First-principles data

## Re(0001) whose terrace holds 1.0 F atoms per nm², etch step *ReF5 + *F → ReF6(g) (the Re is an adatom, and takes F from the terrace), periodic surface cell, 1.05 nm² in area
r²SCAN+rVV10 results
remark: not checked against measurements; the open-shell product is less sure
ΔE<sub>rxn</sub> including desorption of the products: 3.83 eV
energy change on desorption of the gaseous product: 2.72 eV

## one Ta atom on free-standing pristine monolayer 1H-MoSe2
rev-vdW-DF2 on r²SCAN+rVV10 geometries results
remark: the same calculation in r2SCAN+rVV10 missed its lab check; the top is a crossing of two electronic states; the highest hop lies on one face, not in the crossing
energy of the transition state for crossing the sheet, with the free atom as zero: -2.11 eV

## Ge (No. 227), Sb substituting for Ge at the 30° Shockley partial, Burgers vector 1/6⟨112⟩, line along ⟨110⟩, glide plane (111), core structure: glide set, with its core atoms paired along the line, one defect per 16.1 Å of line
HSE06 on r²SCAN geometries results
remark: the same calculation in r2SCAN missed its lab check in Si; an electronic state is unsure
defect–dislocation binding energy at E<sub>F</sub> = E<sub>V</sub> + 0.11 eV, positive for attraction: 0.17 eV
defect–dislocation binding energy at E<sub>F</sub> = E<sub>V</sub> + 0.61 eV, positive for attraction: 0.17 eV

## As in place of one Rh atom 3.7 Å below the Rh(100) surface
RPBE on rescaled rev-vdW-DF2 geometries results
remark: the same calculation in rev-vdW-DF2 missed its lab check on pure metals
substitutional impurity formation energy (μ_As set by gaseous AsH<sub>3</sub> minus 3/2 H<sub>2</sub>, μ_Rh by bulk solid Rh): -0.37 eV

## a-Al<sub>2</sub>O<sub>3</sub> with a surface OH coverage of 7.2 per nm², reaction OH* + Hacac → acac* + H2O (Hacac = acetylacetone (enol)), 10 Pa gas pressure, 1.11 nm² cell
transition-state theory on rev-vdW-DF2//r²SCAN+rVV10 results
remark: this method missed its lab check on sticking probabilities; one patch of a glass that a learned potential made; the slab has a lower form
Arrhenius activation energy of the reaction from the adsorbed state at 250 °C: 0.63 eV
log k (base 10, k in s⁻¹) for the surface reaction from the adsorbed state at 250 °C: 7.0
log10 of the reactive sticking probability at 250 °C: -1.3

## Cl substitutionals on Ti sites at the (011) TB in C54 TiSi<sub>2</sub>, areal solute density 0.88 atoms/nm², lattice parameters ordered a < b < c
r²SCAN + Landauer transport results
remark: this method missed its lab check on pure metals' clean boundaries; may not be converged
change in specific resistance relative to the clean grain boundary: 0.494 fΩ m²
AR: 1.32 fΩ m²
mean electron reflection probability: 44.7 %
Landauer G/A: 0.3385 ×10¹⁵ S/m²

## surface reaction SiH<sub>3</sub>CH<sub>3</sub>_ads → CH<sub>3</sub>_ads + SiH<sub>3</sub>_ads on CoSi<sub>2</sub>(111), Si termination
optB88-vdW//rev-vdW-DF2 results
remark: the same calculation in rev-vdW-DF2 missed its lab check
activation energy from the adsorbed reactant: 1.80 eV
E<sub>a</sub>,app (from the gas-phase reactant): 1.46 eV

## single gas-phase pair of neutral He and Sr atoms, lowest-lying state found, unrestricted orbitals
scalar-relativistic r²SCAN results
⟨S²⟩ at 0.07 Å: 6.00
⟨S²⟩ at 0.1 Å: 6.00
⟨S²⟩ at 0.125 Å: 2.08
⟨S²⟩ at 0.15 Å: 2.01
⟨S²⟩ at 0.2 Å: 2.02
⟨S²⟩ at 0.25 Å: 2.12

## amorphous InZnO_x (In/Zn = 1/2), Zn atom (bonded to 4 O; 3.13 Å from the defect) at interstitial H (charge -1; as a hydroxyl; nearest metals Zn at 2.3 Å, Zn at 2.6 Å, Zn at 2.6 Å, Zn at 2.6 Å and Zn at 2.7 Å)
DFT-r2SCAN results
remark: not checked against measurements; a learned potential made the glass; it may ionize in a larger cell; metals trap two of the electrons, and in HSE06 such forms are almost never as stable as charge +1; without the cell's charged background, about 0.2 eV higher per unit of positive charge; with the core hole its sign may differ
Zn 1s binding energy shift without final-state effects, relative to the Zn average in the defect-free film: -0.03 eV
initial-state Zn 1s core-level binding energy shift relative to the same atom in the defect-free structure: 0.08 eV

## amorphous InGaO_x (In/Ga = 1/5), O atom (neighbours Ga at 1.82 Å (which has 4 O), Ga at 2.04 Å (4 O), Ga at 2.05 Å (4 O); 1.6 Å from the defect) at an O vacancy (charge +1; the missing O was bonded to 3 Ga; nearest metals Ga at 1.5 Å, Ga at 1.9 Å, Ga at 2.1 Å, Ga at 3.2 Å and Ga at 3.5 Å)
DFT-r2SCAN results
remark: not checked against measurements; a learned potential made the glass; this form is never the stable one in HSE06
isotropic ¹⁷O hyperfine constant a<sub>iso</sub>: -139 MHz
¹⁷O HFC tensor principal value of least magnitude: -123 MHz
¹⁷O hyperfine principal value (intermediate in magnitude): -124 MHz
¹⁷O hyperfine principal value (largest in magnitude): -170 MHz

## AlMe2Cl adsorbed on TiN(111), with a full layer of O in the places of the next N, and H on one O in three, 1.08 intact molecules per nm²
r²SCAN+rVV10 results
remark: an idealized termination
surface deformation energy: 0.38 eV
ΔE<sub>def</sub> of the adsorbate: 0.86 eV
interaction energy of the deformed adsorbate and surface: -3.21 eV
change in nonlocal dispersion energy on adsorption: -0.42 eV

## gas-phase dissociative ionization e⁻ + B(OMe) → B + OCH3⁺ (rearranged) + 2 e⁻
PBE0-D3(BJ)//ωB97X-D3(BJ) results
remark: not checked against measurements
reaction threshold energy from thermochemistry at 0 K: 13.47 eV